First-principles data

According to HSE06 ΔSCF on r2SCAN geometries, a hydroxyl's O at interstitial H (charge +1) in amorphous In-Ga oxide (In:Ga = 2:1) (remark: a learned potential made the glass; without the cell's charged background, about 0.2 eV higher per unit of positive charge; some sites include a lasting rearrangement of the glass) has a site-averaged O 1s CLS (33 sites, site BE minus mean O BE in the defect-free film) of 1.45 eV, a lowest O 1s core-level shift among 33 sites, relative to the mean O 1s binding energy of the defect-free film of 0.82 eV, a XPS binding-energy shift of O 1s from the oxygen average in the defect-free film (highest value among 33 sites) of 2.09 eV, an O 1s BE shift vs. the defect-free film's O mean (average of the 7 sites with 2 In as bonded neighbors) of 1.18 eV, a mean core-level binding-energy shift ΔE_B of O 1s (4 sites bonded to 2 In and 1 Ga, zero at the O average of the defect-free film) of 1.70 eV and an O 1s BE shift vs. the defect-free film's O mean (average of the 11 sites with 3 In as bonded neighbors) of 1.41 eV.